Crystal & Symmetry & Case & Method & Volume [Å³ per atom] \\
\hline
Ni3HgC & #221 & - & GGA-PBE & 11.7 \\
HfZrTi2N4 & #47 & biaxially strained by +0.8% in the (010) plane & GGA-PBEsol & 10.7 \\
CuAgAl2Se4 & I-4 & -2% biaxial strain in the (001) plane & MACE-MPA-0+D3(BJ) (machine-learned potential) & 22.6 \\
Na3SI & #221 & R32 phase prior to relaxation & r2SCAN+D3(BJ) & 28.4 \\